Simulation summary

Q: What does AM05 give for the (001) surface of K2NiCl4 (I4/mmm) (15.0 Å film)?
A: The net magnetic moment is 0.04 μB per atom.

Task: estimate the r²SCAN result for Fe₂Ti₃O₈ (C2/m).
Answer: density of states within about 0.4 eV of the Fermi level 0.214 states/eV per atom, spin polarisation near the Fermi level -85.27 % and largest spin moment on one atom 3.695 μB